- Y3Rh2NiIn3 [P-62m], (10-10) surface, 12.8 Å film: r2SCAN+rVV10 calculated electronic band gap 0.00 eV
- Pt3SeS5, Sb dopant on a Pt site (next to 6 S) in a sheet, 1 out of 9: hybrid DFT (HSE06) ΔE_sub 1.32 eV
- AcTlI, neutral I vacancy in a sheet, 24 atoms per supercell, pure elements as reference: r2SCAN+rVV10 (remark: doubtful: it includes the strain energy of another functional's geometry) defect formation energy 3.89 eV
- Hf2ZnSi [P2_1/m, #11]: PET-MAD-S 1.6 (machine-learned potential) atomic volume 17.6 Å³ per atom
- GaS2 [P-1, #2], two-dimensional crystal, layer count 2: rVV10 E_vac − E_VBM 5.32 eV
- Sc4TlIn3Se8 [R-3m, #166]: r2SCANh+SOC mixing energy relative to ScInSe2 and ScTlSe2 in the R-3m structure 0.399 meV atom⁻¹
- Sc6WSi7 [C2/c], far pair: hybrid DFT (HSE06) (remark: doubtful: it includes the strain energy of another functional's geometry) pair interaction energy (negative = attractive) -0.184 eV
- SrRh2Zn [R-3m]: PET-MAD-S 1.6 (machine-learned potential) formation energy -0.39 eV/atom
- CdInPS [R3m, #160]: PET-OMat-S+D3(BJ) (machine-learned potential) atomic volume 25.4 Å³ per atom
- Bi5AsSb2Se4Te8 [Pm, #6]: rev-vdW-DF2 atomic volume 31.4 Å³ per atom
- ordered GaTe0.5S0.5, two-dimensional crystal: GAM E_vac − E_VBM 5.45 eV
- CaFeNiSi2(100) slab [I-4m2, #119], 11.6 Å thick: hybrid DFT (HSE06) magnetic moment 0.48 μ_B/atom
- BaIrGa2 [P6_3/mmc, #194]: DFT (r2SCAN) a-axis lattice constant 4.297 angstrom, c 11.85 angstrom, density 8.221 g/cm3, average nearest-neighbour interatomic distance 2.771 angstrom, minimum atomic pair distance r_min 2.548 angstrom
- chalcopyrite zinc silicon arsenide: hybrid DFT (HSE06) atomic volume 21.6 Å³ per atom
- YSc2PtGa3Ge2 [Amm2, #38]: SevenNet-0 (machine-learned potential) formation energy -0.84 eV/atom
- AuInBi(11-20) slab [P6_3mc, #186], 9.0 Å thick: hybrid DFT (HSE06) near-Fermi-level density of states (DOS, window half-width ≈ 0.2 eV) 0.307 states/eV per atom
- ZnSnAsSb [Cc, #9]: DFT (PBEsol) mean separation ⟨d⟩ between arsenic and its 4 closest neighbors 2.544 angstrom
- Rh4Ni5, (100) film, about 8 Å thick ({110} on the underlying cubic axes), with Fe for the outermost Ni: hybrid DFT (HSE06) near-Fermi-level density of states (DOS, window half-width ≈ 0.2 eV) 0.309 states/eV per atom, near-E_F spin polarization -32.46 %, largest local spin magnetic moment μ_spin 3.581 μB
- WMoS3Se, As substituting for S (site 2 of 3) in a sheet, 16.7% As: DFT (PBEsol) (remark: doubtful) workfunction 5.42 eV
- BrCl [Cmcm], neutral H interstitial, 32-atom cell, Br-rich: r2SCAN+D3(BJ) defect formation energy 0.84 eV
- Sr5PtAg2 [P-1, #2]: GAM near-Fermi-level density of states (DOS, window half-width ≈ 0.4 eV) 0.639 states/eV per atom
- ordered MoBr3.5Cl0.5 [Cm, #8]: r2SCAN+rVV10 atomic volume 26.7 Å³ per atom
- InGa2AsSb2(100) slab [Imm2, #44], 8.6 Å thick: DFT (PBEsol) γ_surf 0.53 J/m2
- Sc2Co6B [Fm-3m], neutral Co vacancy, 36-atom cell: DFT (PBEsol) maximum displacement of a host atom from its unrelaxed position 0.248 angstrom